{"formula": "HfTaB4", "sg": "P6/mmm", "xc": "HSE06", "remark": "doubtful: it includes the strain energy of another functional's geometry", "formation energy [eV/atom]": -0.9}
{"formula": "ScSbSe", "sg": "P4/nmm, no. 129", "case": "under uniaxial strain of +1.5% in the [001] direction", "xc": "HSE06", "calculated band gap [eV]": 0.0}
{"formula": "Hf3SSe4Te", "sg": "P3m1, no. 156", "case": "under uniaxial strain of +1% in the [11-20] direction", "xc": "rVV10", "lowest optical phonon at the zone centre (negative if imaginary) [cm⁻¹]": 17.73}
{"formula": "Ti5Ta", "sg": "P-62m", "xc": "EAM (force field)", "volume [Å³/atom]": 18}
{"formula": "CuHg2GaTe2S2", "sg": "P1, no. 1", "xc": "PET-OMat-S (machine-learned potential)", "shear modulus (Hill average) [GPa]": 19.56, "Young's modulus (Hill average) [GPa]": 51.52, "highest zone-centre vibration of the computed cell [cm⁻¹]": 296.9, "energy of mixing from CuHg2GaTe4 and CuHg2GaS4 in the I-4 structure [meV/atom]": 19.86, "Poisson's ratio (Hill average)": 0.317, "longitudinal speed of sound in a polycrystal [km/s]": 3.341}
{"formula": "PbSnSSe", "sg": "P2/m, no. 10", "case": "-1.5% strain along [100], no Poisson relaxation", "xc": "PBEsol", "calculated band gap [eV]": 0.0}
{"formula": "TaVCrRu", "sg": "P4mm", "xc": "PBEsol", "elastic Debye temperature [K]": 410.7}
{"formula": "Al3As3Si3Se2S", "sg": "P31m", "xc": "rev-vdW-DF2", "volume [Å³/atom]": 24}
{"formula": "Ba2SrS3", "sg": "P-3m1, no. 164", "xc": "r2SCAN", "calculated smallest direct gap [eV]": 2.847}
{"formula": "AuAgS4", "sg": "P2/c", "xc": "r2SCAN", "mean distance from the S site to its first shell of neighbours [Å]": 2.471}
{"formula": "ordered Cd0.2Zn0.8S0.6Te0.4", "sg": "R3m, no. 160", "case": "ε_biax = -1.5% in the (11-20) plane", "xc": "PBEsol", "volume [Å³/atom]": 23}
{"formula": "PtAuAg2", "sg": "P4mm, no. 99", "xc": "PBEsol+SOC", "density of states within about 0.2 eV of the Fermi level [states/eV per atom]": 0.460, "mean Fermi velocity [10⁵ m/s]": 6.959}
{"formula": "Ta5VSe4", "sg": "Cmmm, no. 65", "xc": "vdW-DF-C09", "remark": "doubtful", "density of states within about 0.4 eV of the Fermi level [states/eV per atom]": 0.519}
{"formula": "PdNi2Al", "sg": "P4/mmm, no. 123", "xc": "r2SCAN", "lattice constant a [Å]": 3.622, "lattice constant c [Å]": 3.722, "density [g/cm³]": 8.530, "mean distance to the nearest neighbour [Å]": 2.561, "shortest distance from Pd to its first shell of neighbours [Å]": 2.561, "longest distance from Pd to its first shell of neighbours [Å]": 2.597}
{"formula": "LaZn3Al", "sg": "I4mm, no. 107", "xc": "PBEsol", "resistivity times mean free path, ρλ (in the basal plane) [10⁻¹⁶ Ω m²]": 13.52, "resistivity times mean free path, ρλ (along c) [10⁻¹⁶ Ω m²]": 12.45, "Poisson's ratio (Hill average)": 0.264, "longitudinal speed of sound in a polycrystal [km/s]": 4.680, "transverse speed of sound in a polycrystal [km/s]": 2.650, "elastic Debye temperature [K]": 327.6}
{"formula": "TiPdZnIn", "sg": "F-43m, no. 216", "xc": "HSE06", "formation energy [eV/atom]": -0.4}